Computed values

La8O8Te3S (P4/mmm) by PBEsol → density 6.534 g cm⁻³, average nearest-neighbor distance ⟨d_NN⟩ 2.583 Å, unit-cell edge length a 5.721 Å, c 12.84 Å, avg. NN distance at the La site (4 neighbors) 2.356 Å
zirconium hafnium vanadium nitride Zr4HfVN6 (#12) by vdW-DF-C09 (remark: doubtful: it includes the strain energy of another functional's geometry) → formation enthalpy -1.8 eV/atom
Mo2VSe4Te2 (#156) by r²SCAN+D3(BJ) → net magnetic moment μ 0.1 μB per atom
Hf2CrMn intermetallic (#225) by r²SCAN → density of states N(E) averaged over approximately E_F ± 0.2 eV 0.585 states/eV per atom, average v_F 3.517 10⁵ m/s, near-E_F spin polarization -73.13 %, largest on-site spin moment 2.888 μB
magnesium aluminum selenide Mg2Al2Se5 (#164), P = 2 GPa by HSE06+D3 (remark: doubtful) → m_e* 0.20 m0
gold zinc arsenide AuZnAs (#129) by r²SCAN (remark: doubtful) → density of states N(E) averaged over approximately E_F ± 0.4 eV 0.378 states/eV per atom, relative energy E_rel (reference: F-43m ordering) 57.01 meV atom⁻¹
Ba2AlGeP (P21/m) by SG4 → volume 31 A^3/atom
La2FeCoO6 (R-3), -0.75% uniaxial strain along [0001] by B3PW91 → calculated band-gap energy 3.0 eV
Ti4CoAu intermetallic (#123) by SevenNet-0 (machine-learned potential) → C44 39.88 GPa, Hill-averaged Poisson ratio 0.410, longitudinal acoustic velocity (polycrystalline average) 4.934 km s⁻¹, transverse sound velocity v_t of the polycrystalline aggregate 1.929 km s⁻¹, Θ_D (elastic) 260.2 K
potassium sodium lithium arsenide K8NaLi3As4 (#44), constrained to the K8NaLi3P4 lattice by PBEsol → harmonic mean of the directional hole effective masses 0.745 m0
copper tin molybdenum sulfide Cu6SnMoS8 (#216), P = 2 GPa by HSE06 → calculated band-gap energy 1.7 eV
Pb3SnSe3Te (#38) by HSE06 (remark: doubtful: it includes the strain energy of another functional's geometry) → formation enthalpy -0.5 eV/atom
vacancy-ordered double perovskite Rb2SeBr6, P = 4 GPa by PBEsol+D3 → m_e* 0.25 m0
silver uranium oxide Ag2UO4 (#65) by MS-PBEl → volume 17 A^3/atom
Mg2CdY3Cu3 (Amm2) by HSE06 → calculated band-gap energy 0.0 eV
Ba2MnB2O6 (#12), (110)-layered antiferromagnetic order by MS1 → largest on-site spin moment 4.570 μB, E − E_FM (FM-initialized reference) -11.39 meV per Mn atom